Calculations on Cd_{Ag} in ZnAgCaSi2 (I-4m2) (substituted fraction x = 1/5) with optB86b-vdW yield a density of states within about 0.4 eV of the Fermi energy of 0.191 states/eV per atom.

Calculations on Mg substituting for In (site 3 of 3) in Ba2Ag3In4Ga (C222) (1 in 12) with LDA (remark: doubtful: it includes the strain energy of another functional's geometry) yield a substitution energy E_sub of 0.43 eV.

With MACE-MPA-0 (machine-learned potential), we obtain for Al3Co2 (R-3m) a mean atomic volume of 13.0 Å^3/atom.

With r²SCAN, we obtain for the (110) surface plane of zircon-type yttrium chromate(V) (7.5-Å-thick slab) a magnetic moment per atom of 0.17 μ_B/atom.

With optB88-vdW, we obtain for the (001) surface of Ca2BiF (P4/nmm) (8.8 Å film) an ionization potential (IP) of 2.83 eV.

Calculations on the (110) surface plane of InCuAgSc (F-43m) (11.5-Å-thick slab) with r²SCAN yield a mean nearest-neighbour distance of 2.798 Å, a geometric slab thickness excluding atomic radii of 9.629 Å and a shortest interatomic distance of 2.729 Å.

With HSE, we obtain for NiCu5Al4 (Cm) a density of states within about 0.4 eV of the Fermi energy of 0.253 states/eV per atom.

With r²SCAN, we obtain for a film with its surfaces parallel to the (110) planes of strontium pyrovanadate (approximately 12 Å thick, indexed in the unit cell of the ordered structure) an EA of 2.69 eV.

With r²SCAN, we obtain for Bi_{Si} in CuLa3SiS7 (P63) (substituted fraction x = 1/4) an a-axis lattice constant of 10.35 Å, a cell length c of 5.965 Å, an average distance from the dopant site to its 4 nearest neighbors of 2.553 Å and a ΔV_atom/V_atom of 1.757 %.

With GGA-PBEsol, we obtain for Mg9In4 (I4/m) a density of states within about 0.4 eV of the Fermi energy of 0.386 states/eV per atom.

With r²SCAN, we obtain for Zn5MnHf6 (Immm) a mean atomic volume of 17.3 Å^3/atom.

With HSE, we obtain for ordered LuSe0.75S0.25 (Pm-3m) a compression modulus of 95 GPa.

Calculations on the (11-20) surface plane of CrMoC (P3m1) (4.4-Å-thick slab) with GGA-PBEsol yield a computed E_gap of 0.00 eV.

Calculations on the (100) surface of TiNb2As (I-4) (10.2 Å film) with optB88-vdW yield a vacuum work function of 4.10 eV.

With PET-MAD-S 1.6 (machine-learned potential), we obtain for Ti4C2SbP (P-6m2) a frequency of the lowest Γ-point optical mode (negative values denote imaginary frequencies) of 88.17 cm^-1.

With r²SCAN, we obtain for Np3YH8 (Pm-3m) (remark: doubtful: the cells may be in different spin or electronic states, so their differences needn't come from the stated change) a ΔHf of -0.62 eV atom⁻¹.

With GGA-PBEsol, we obtain for Cd substituting for Ga in Ir2ZnGa (Fm-3m) (1 in 8) a density of states within about 0.4 eV of the Fermi energy of 0.361 states/eV per atom.

With r²SCAN, we obtain for the (100) surface plane of Bi7La3 (Cmmm) (9.7-Å-thick slab) a computed E_gap of 0.00 eV.

With r²SCAN, we obtain for the (100) surface plane of IrTi2Ge2 (C2/m) (8.7-Å-thick slab) a surface energy of 1.78 J m-2.

With r²SCAN, we obtain for Zr substituting for Hf in HfPtNiZn (I-4m2) (1 in 8) a substitution energy E_sub of 0.10 eV.

Calculations on the (110) surface of PbZrF6 (Cmme) (15.6 Å film) with HSE yield a surface energy of 0.26 J m-2.

With GGA-PBEsol, we obtain for neutral Ir_{Al} (11-fold site) in Al5IrHf (P4/mmm) (56-atom host supercell, chemical potentials taken from the elemental phases) a formation enthalpy of -0.24 eV.

With rev-vdW-DF2, we obtain for Y2SSe2 (R3m) a mean atomic volume of 27.1 Å^3/atom.

Calculations on Al6CoRu3Fe2 (Amm2) with PET-OMat-S (machine-learned potential) yield a polycrystalline shear modulus in the Voigt-Reuss-Hill approximation of 79.50 GPa, an aggregate Young's modulus Y (VRH) of 208.1 GPa, a highest zone-center phonon frequency of the computed cell of 357.6 cm^-1, a Fe5CoAl6–Ru5CoAl6 mixing energy (Cmmm endmembers as reference) of -3.322 meV/atom, a VRH Poisson's ratio of 0.309 and a polycrystalline longitudinal elastic wave velocity vl of 6.466 km s⁻¹.

Calculations on TaPt6Al (P4/mmm) with GGA-PBEsol yield a density of states within about 0.4 eV of the Fermi energy of 0.308 states/eV per atom.

Calculations on a freestanding sheet of GaInSe3 (Cmc21) (2L) with HSEsol yield an ionization potential (IP) of 6.73 eV.

Calculations on neutral V_{Ir} (8-fold site) in Al8Cu3Ni3Ir2 (P4mm) (simulation box of 32 atoms) with GGA-PBEsol yield a density of states within about 0.4 eV of the Fermi energy of 0.314 states/eV per atom.

Calculations on the (11-20) surface of CsCeS2 (R-3m) (4.2 Å film) with r²SCAN yield an EA of 2.11 eV.

With r²SCAN, we obtain for the (001) surface plane of Zn8Pt2Mn (Immm) (10.5-Å-thick slab) (remark: not the ground state) a density of states within about 0.2 eV of the Fermi energy of 0.383 states/eV per atom and a highest spin moment of any atom of 3.817 Bohr magnetons.

Calculations on the (110) surface of BeZnTe2 (I-42d) (8.3 Å film) with GGA-PBEsol yield a surface energy of 0.41 J m-2.

Calculations on Bi4RuMn (P2/m) with MACE-MPA-0 (machine-learned potential) yield a mean atomic volume of 25.5 Å^3/atom.

With r2SCAN+rVV10, we obtain for Au_{Ge} in scheelite-type hafnium germanate (substituted fraction x = 1/4) (remark: doubtful: it includes the strain energy of another functional's geometry) a substitution energy E_sub of 7.59 eV.